DFT results

According to DFT (r2SCAN), Pd6CuAu2Zn3 (Cmmm) (under 5 GPa pressure) has a d_max from Pd to its first coordination shell of 3.123 Å and a volumetric change of -2.802 %.